Calculated properties

Calculations on MgCo2B2 (I4/mmm) with PBEsol yield an elastic constant C33 of 324.3 GPa, an elastic constant C44 of 113.6 GPa, a Drude ħω_p (rms average over x, y and z) of 3.168 eV, a ħω_p,ab of 3.531 eV, a free-carrier plasma energy in the c direction of 2.272 eV and a bulk resistivity × MFP, directional mean of 20.28 10⁻¹⁶ Ω m².

With vdW-DF, we obtain for HMg2P (R-3m) an elastic constant C33 of 95.39 GPa, an elastic constant C44 of 14.35 GPa, a ν (Hill average) of 0.262, a longitudinal acoustic velocity (polycrystalline average) of 7.010 km/s, a transverse elastic wave velocity in the polycrystal of 3.983 km/s and an elastic Debye temperature θD of 474.6 K.

With PBEsol, we obtain for GePb5Sn2 (R3m) an elastic constant C33 of 58.46 GPa, an elastic constant C44 of 11.41 GPa, a ν (Hill average) of 0.346, a longitudinal acoustic velocity (polycrystalline average) of 2.593 km/s, a transverse elastic wave velocity in the polycrystal of 1.258 km/s and an elastic Debye temperature θD of 126.1 K.

Calculations on yttrium tin nitride (Y2SnN2) (I4/mmm) with PBEsol yield an elastic constant C33 of 137.8 GPa, an elastic constant C44 of 24.58 GPa, a Drude ħω_p (rms average over x, y and z) of 4.248 eV, a ħω_p,ab of 5.063 eV, an in-plane ρ0 × λ (⊥ c) of 16.89 10⁻¹⁶ Ω m² and a c-axis resistivity scaling figure of merit (ρ0λ) of 155.5 10⁻¹⁶ Ω m².